Simulation summary

| crystal | symmetry | system | theory | remark | result |
|---|---|---|---|---|---|
| CuAu-type InGaAs₂ | - | In-on-As antisite defect (In(As)), In and Ga in alternate (001) planes (the real alloy is mostly random), charge 0 | r2SCAN meta-GGA | such values missed their lab check; one k-point can split like atoms by about 0.3 eV | initial-state As 3d core-level binding energy shift relative to the pristine crystal, averaged over 4 atoms at 3.9 Å from the defect center (lower value of 2 inequivalent site types at that distance) -0.09 eV; mean As 3d BE shift vs. defect-free bulk in the initial-state approximation (2 atoms 3.9 Å from the defect centre, higher-valued of 2 groups at this distance) 0.27 eV; initial-state chemical shift of the As 3d binding energy with respect to the defect-free host, averaged over 2 atoms located 4.3 Å from the center of the defect -0.07 eV; initial-state As 3d BE shift vs. pristine bulk (one atom, 4.7 Å from defect center) 0.03 eV |
| cubic GaAs | - | defect pair of a N dopant on an As site and an As-on-Ga antisite defect (N(As)–As(Ga)), charge 0 | r2SCAN meta-GGA | such values missed their lab check; one k-point can split like atoms by about 0.3 eV | initial-state As 3d BE shift vs. pristine bulk (one atom, 1.5 Å from defect center) 1.07 eV; initial-state chemical shift of the As 3d binding energy with respect to the defect-free host, averaged over 3 atoms located 3.4 Å from the center of the defect 0.42 eV; initial-state chemical shift of the As 3d binding energy with respect to the defect-free host, averaged over 5 atoms located 3.9 Å from the center of the defect -0.02 eV; initial-state chemical shift of the As 3d binding energy with respect to the defect-free host, averaged over 3 atoms located 4.8 Å from the center of the defect -0.17 eV |
| cubic AlAs | - | vacancy on the As sublattice (V(As)), charge +3 | r2SCAN meta-GGA | such values missed their lab check | initial-state chemical shift of the As 3d binding energy with respect to the defect-free host, averaged over 12 atoms located 4.1 Å from the center of the defect 1.04 eV |
| cubic BAs | F-43m | vacancy of B, charge -3 | r2SCAN meta-GGA | such values missed their lab check | initial-state chemical shift of the As 3d binding energy with respect to the defect-free host, averaged over 4 atoms located 2.0 Å from the center of the defect -2.50 eV |